First-principles data

We ran LDA on a (112̄0)-oriented surface of CuPt-ordered GaAlAs₂ (6.0 Å thin film) and found that its surface formation energy is 0.90 J/m^2.
When a slab cut parallel to the (001) plane of TiAl₄ (around 10 Å thick, {310} surface in the parent cubic setting, substitutional Ga on the outermost Al sites) is calculated with PBE, the nearest-neighbor distance averaged over all atoms is 2.713 angstrom, the thickness d from the bottommost to the topmost atom is 8.739 angstrom and the substituent–host nearest-neighbor distance in the film is 2.667 angstrom.
We ran LDA on Ga substituting for Al (site 2 of 4) in InAl2N3 (P3m1) (1 in 12) (remark: doubtful: it includes the strain energy of another functional's geometry) and found that its substitutional energy is 1.84 eV.
When Cu(Fe)× in copper iron selenide (#111) (32-atom simulation cell) is calculated with PBEsol, the average DOS within approximately ±0.4 eV of the Fermi level is 0.467 states/eV per atom, the electron spin polarization in an energy window around EF is 14.20 %, the total spin moment per cell is 3.262 μ_B and the largest on-site spin moment is 2.784 μ_B.
When magnesium silicon phosphide (#166) is calculated with LDA, the average DOS within approximately ±0.2 eV of the Fermi level is 0.397 states/eV per atom and the mean carrier speed at the Fermi energy is 5.655 10⁵ m/s.
When a sheet of SnO (Pmn21) (4 layers) is calculated with PBE+D3(BJ), the VBM depth below vacuum is 4.88 eV. Measurements on SnO (P4/nmm) find an ionisation energy of 4.65 eV (film, p-type, measured in air, photoelectron spectroscopy in air).
When the (11-20) surface of Sn2Si3C2Ge3 (R3m) (7.4 Å film) is calculated with vdW-DF-C09 (remark: doubtful: it includes the strain energy of another functional's geometry), the surface formation energy is 0.76 J/m^2.
We ran WC on the (100) surface of HfSiO4 (P-421m) (4.5 Å film) and found that its VBM depth below vacuum is 8.12 eV.
When a (001)-oriented surface of Pb₂SeTe (#2) (7.3 Å thin film) is calculated with r²SCAN, the nearest-neighbor distance averaged over all atoms is 2.964 angstrom, the slab thickness between the outermost nuclei is 6.277 angstrom and the shortest interatomic distance d_min is 2.912 angstrom.
When Se(Te) in Sc₆NiTe₂ (#157) (substituted fraction x = 1/6) is calculated with PET-OMat-S (machine-learned potential), the substitutional energy is -0.40 eV.
We ran PBEsol on LaSiGeNbO₈ (#119) and found that its directionally averaged hole effective mass (harmonic mean) is 1.218 m_0.
When Sn substituting for Ge in Y2Ti2GeSi (P4mm) (1 in 4) is calculated with PBE, the average DOS within approximately ±0.4 eV of the Fermi level is 1.044 states/eV per atom.
We ran LDA (VWN) on a 2D sheet of GeBi₂Se₂Te₂ (#160) (1 layer thick) and found that its calculated band gap is 0.00 eV.
We ran PBE on a (010)-oriented surface of HgZn₃S₄ (#8) (7.9 Å thin film) and found that its VBM depth below vacuum is 6.05 eV.
We ran AM05 on NiCu (C2/m) and found that its mean carrier speed at the Fermi energy is 2.321 10⁵ m/s.
When Au(Zn) in Mg₂ZnS₃ (#164) (substituted fraction x = 1/4) is calculated with PBEsol, the lattice constant a is 3.646 angstrom, the c is 8.900 angstrom, the average bond length at the dopant site (6 nearest neighbors) is 2.607 angstrom and the relative change in volume per atom is 1.885 %.